{"formula": "Tl2SeO3", "sg": "P-3m1, no. 164", "xc": "r²SCAN", "theoretical band gap [eV]": 2.7}
{"formula": "FeCrO(PO4)", "sg": "C2/c, no. 15", "case": "transition: Néel", "xc": "r2SCAN+U fit to orders", "Weiss constant from a fit to ordered spin states [K]": 8, "magnon bandwidth from energy mapping [meV]": 32, "spin-wave speed c from a spin model fitted to the energies of magnetic orderings [km s⁻¹]": 4.1}
{"formula": "lanthanum fluoride (LaF3)", "sg": "Pnma, no. 62", "xc": "HSE", "theoretical Eg^dir [eV]": 9.74, "experiment": "LaF3 (P-3c1): band gap = 9.7 eV"}
{"formula": "SnP2Se2S4", "sg": "P1, no. 1", "xc": "r²SCAN", "r2SCAN electronic dielectric constant": 7.44}
{"formula": "TaMoBe4 intermetallic", "sg": "P-3m1, no. 164", "xc": "r²SCAN", "atomic volume [Å3/atom]": 11}
{"formula": "potassium copper rhodium chloride (K2CuRhCl6)", "sg": "Fm-3m, no. 225", "case": "no spin", "xc": "HSEsol", "theoretical band gap [eV]": 1.6}
{"formula": "sodium lead iridium fluoride (NaPbIrF6)", "sg": "P312, no. 149", "xc": "r²SCAN", "enthalpy of formation [eV/atom]": -2.2}
{"formula": "molybdenum oxide (Mo2O3)", "sg": "R-3c, no. 167", "xc": "HSE", "atomic volume [Å3/atom]": 10}